{"compound": "Sc3RuIr2P3", "space_group": "#38", "system": "+2% (010) biaxial strain", "method": "DFT-LDA", "mean density of states in a window of roughly ±0.2 eV centred on EF [states/eV per atom]": 0.515, "E_strained − E_unstrained [meV/atom]": 13.46, "average in-plane normal stress (+ tensile, − compressive) [GPa]": 7.188}
{"compound": "GeNiSi", "space_group": "#216", "method": "DFT (PBEsol)", "mean density of states in a window of roughly ±0.2 eV centred on EF [states/eV per atom]": 0.331, "average vF [10⁵ m/s]": 7.556}
{"compound": "ordered Al0.75In0.25N", "space_group": "#221", "method": "DFT-LDA", "formation enthalpy [eV per atom]": -0.94}
{"compound": "ordered Li3P0.5As0.5", "space_group": "#123", "method": "DFT (PBE)", "remark": "without LO-TO splitting", "top zone-centre optical mode [cm^-1]": 457}
{"compound": "ordered Si0.5Ge0.5", "space_group": "#51", "system": "+1% (010) biaxial strain", "method": "GFN1-xTB (tight binding)", "lowest zone-centre optic mode frequency (negative when imaginary) [cm^-1]": 86.66}
{"compound": "GeSi3C3Sn", "space_group": "#8", "system": "uniaxially strained by +3% along [100]", "method": "B3LYP", "calculated Eg (direct) [eV]": 1.349}
{"compound": "ThCu2Si2", "space_group": "#139", "method": "PET-OMat-S (machine-learned potential)", "lowest zone-centre optic mode frequency (negative when imaginary) [cm^-1]": 65.96}
{"compound": "ordered In0.125Ga0.875Se0.5S0.5", "space_group": "#8", "method": "PBE+D3", "formation enthalpy [eV per atom]": -0.67}
{"compound": "VW", "space_group": "R-3m", "method": "PW91", "remark": "doubtful: it includes the strain energy of another functional's geometry", "formation enthalpy [eV per atom]": 0.29}
{"compound": "calcite-type gallium orthoborate", "method": "DFT (PBEsol)", "remark": "without LO-TO splitting", "top zone-centre optical mode [cm^-1]": 1236}
{"compound": "α-quartz silicon(IV) oxide", "method": "r2SCAN+D3(BJ)", "calculated VBM–CBM gap [eV]": 6.68, "measured": "band gap 9.0 eV (quartz, approximate)"}
{"compound": "Ca4CSI2", "space_group": "#12", "method": "MACE-MPA-0 (machine-learned potential)", "compression modulus [GPa]": 38}